1. NaBr2F in P4/mmm, pressurized to 0.5 GPa: r2SCAN+D4 calculated E_gap 0.71 eV
2. BiSb3Se6, sheet: HSE06@PBE calculated E_gap 1.00 eV
3. rock-salt lithium chloride in Fm-3m: HSE06 calculated E_gap 7.85 eV [expt.: band gap 9.5 eV (approximate, exciton absorption not clearly separated, optical absorption)]
4. Rb3CsCl2Br2 in I4/mmm: HSE06@PBE calculated E_gap 5.56 eV
5. PbRb2O3 in Cmc21, biaxial ε_∥ = -1%, (001) plane: HSE06@PBE calculated E_gap 2.66 eV
6. LuY2LaO6 in P3m1, [0001] axis strained uniaxially by +3%: HSE06@PBE calculated E_gap 5.91 eV
7. B1 burnt lime, pressurized to 8 GPa: HSE06@PBE calculated E_gap 5.61 eV [expt.: CaO (Fm-3m) at ambient pressure: band gap 6.9 eV (direct, optical)]
8. ZrHfIn4Si2O14 in Cm: LDA calculated E_gap 2.87 eV
9. ZnMgGe2O6 in R3, +1.6% [0001] uniaxial strain, lateral dimensions fixed: HSE06@PBE calculated E_gap 4.70 eV
10. Hf3SrBa2O9 in P4/mmm: PBEsol calculated E_gap 3.48 eV
11. ZrSn3S8 in R-3m: HSE06@PBE calculated E_gap 1.51 eV
12. orthorhombic silicon(IV) selenide: GW (G0W0 from PBEsol) calculated E_gap 3.10 eV [expt.: SiSe2 (phase not stated): band gap 2.4 eV]